Calculated properties

Calculations on the W PKA in tungsten disulfide (WS2) (2H polytype (6 S neighbours), 150-atom box at 0 K on the r2SCAN+rVV10 lattice, knock-on velocity parallel to [1 -0.71 -0.29 -0.73], 24° from head-on at a bonded neighbour, clearing the S atom 2.2 Å ahead by 1.0 Å) with r²SCAN molecular dynamics (remark: not checked against measurements; from the kinematics of one head-on collision with a free atom) yield a minimum xenon ion kinetic energy to reach the recoil threshold for any stable defect of 18.5 eV and a knock-on threshold E_th (incident electron energy, any stable defect) of 832 keV.

Calculations on the Sb PKA in gallium antimonide (GaSb) in F-43m (PKA coordinated by 4 Ga, 144-atom supercell, 0 K, recoil direction [-0.2 -1 -0.57], 29° from the direction to a bonded neighbor, impact parameter 1.3 Å with the Ga atom 2.3 Å ahead) with r²SCAN molecular dynamics (remark: not checked against measurements; from the kinematics of one head-on collision with a free atom) yield a minimum xenon ion kinetic energy to reach the recoil threshold for any stable defect of 13.7 eV and a knock-on threshold E_th (incident electron energy, any stable defect) of 508 keV.

With r²SCAN molecular dynamics, we obtain for the Te PKA in antimony(III) telluride (Sb2Te3) (tetradymite structure, recoiling atom with 3 Sb bonds, 140-atom supercell, 0 K, at the r2SCAN+rVV10 lattice, PKA moving along [0.93 -1 0.07 -0.01], 36° from the nearest bond, trajectory line 1.8 Å from the Sb atom 2.4 Å ahead) (remark: not checked against measurements; from the kinematics of one head-on collision with a free atom) a minimum xenon ion kinetic energy to reach the recoil threshold for any stable defect of 7.93 eV and a knock-on threshold E_th (incident electron energy, any stable defect) of 345 keV.

Calculations on the As PKA in ordered In0.5Ga0.5As (CuAu-ordered zinc blende structure, recoil bonded to 2 Ga and 2 In, 144-atom cell at 0 K, recoil direction about 3° off [1-11] and 5° from the nearest bond, impact parameter 0.2 Å to the Ga atom 2.5 Å ahead) with r²SCAN molecular dynamics (remark: not checked against measurements; from the kinematics of one head-on collision with a free atom) yield a minimum xenon ion kinetic energy to reach the recoil threshold for any stable defect of 10.3 eV and a knock-on threshold E_th (incident electron energy, any stable defect) of 259 keV.